Formula; System; Functional; Remark; Result
polar Pca2₁ Hf₀.₅Zr₀.₅O₂ containing Ca on 3.12% of cation sites together with compensating O-site vacancies on 1.56% of O sites; (111)-oriented film at -3% biaxial strain, single Zr₁₆Hf₁₅CaO₆₃ special quasirandom structure; r²SCAN+rVV10; -; "average Z*_Born(Ca) 2.58 e; average Z*_Born(Hf) 5.22 e; average Z*_Born(Zr) 5.31 e; average Z*_Born(O) -2.63 e"
amorphous InGaZnO4; "Zn atom (bonded to 4 O; 3.75 Å from the defect) at an O vacancy holding one H (charge +1; as H on metal; the missing O was bonded to 1 In, 1 Ga and 1 Zn; nearest metals In at 1.9 Å, Ga at 2.3 Å, Zn at 2.4 Å, In at 2.8 Å and In at 3.4 Å)"; r2SCAN; "such values missed their lab check; a learned potential made the glass"; "⁶⁷Zn NQCC (C_Q) 18.5 MHz; asymmetry parameter η of the electric field gradient tensor 0.29"
Ru(0001) (clean surface); "surface Ru atom (bonded to 9 Ru, and to N of the adsorbate; 0.1 Å above the adsorbate-free surface's top heavy atom; one of 2 alike) beside the adsorbed product of the step Ti(NMe2)4 → Ti(NMe2)3* + NMe2*, surface concentration Γ = 0.99 nm⁻²"; r²SCAN on r²SCAN+rVV10 geometries; the product may have lower forms; "ground-state Bader charge of Ru 0.12 e; final-state Bader charge of Ru, including the core-hole charge -0.16 e; range of initial-state Ru 3d5/2 core-level shifts among like atoms (max − min) 0.06 eV"
cubic GaAs; Al_Ga center, uncharged; r²SCAN + T-matrix; not checked against measurements; resonance frequency for phonon scattering 3.5 THz
wurtzite AlN with In on 16.7% of the cation sites; (0001) film at -3% biaxial strain, one quasi-random Al40In8N48 cell, lowest unconstrained path found for polarization reversal in 48 formula units; r²SCAN+rVV10; -; "volume per cation at the transition state 21.93 Å3; transition-state c/a ratio 1.739; theoretical energy gap (at the transition state) 2.93 eV"
an extra La atom in amorphous Ga2O3; charge +3, mean over cells; DD-PBE0 on r²SCAN geometries; "not checked against measurements; a learned potential made the glass"; E_m for migration 10 Å away from the lowest-energy site 4.57 eV
hydroxylated (1̄11) surface of monoclinic ZrO₂ with 4.5 bridging OH groups per nm²; "surface O atom (bonded to H and Zr, and to Si of the adsorbate; donating an H bond to Cl; 0.4 Å above the adsorbate-free surface's top heavy atom) beside reacted Si(nPr)Cl3 (split into C3H7Cl2Si (on O and Zr) and Cl (on Zr)), surface concentration Γ = 0.75 nm⁻²"; r²SCAN+rVV10; other products may be lower; "bond length d(O-H) 0.99 Å; bond length d(O-Zr) 2.21 Å; length of the O-Si bond to the adsorbed species 1.71 Å; H···acceptor distance of the hydrogen bond donated to Cl 2.11 Å"
the gas-phase dissociation Sn(SMe)4 → Sn(SMe)3 + SMe; -; PBE0-D3(BJ)//ωB97X-D3(BJ); not checked against measurements; dissociation energy at 0 K 2.72 eV